Calculated properties

ScCdInO₄(11-20) in R3m, rhombohedral, 5.2 Å thick by LDA -> electron affinity χ 4.56 eV
Sn₃SiS₄Se₄, freestanding sheet by LDA (remark: doubtful) -> electron affinity χ 5.75 eV
wurtzite aluminum nitride(10-10), 13.5 Å thick by PBEsol -> electron affinity χ 2.98 eV [experiment: AlN (wurtzite, P63mc): electron affinity 1.9 eV (298 K)]
cesium iodide (CsI), (001)-oriented slab, approximately 8 Å thick, with Tl on the outermost Cs sites by r2SCAN -> electron affinity χ 2.54 eV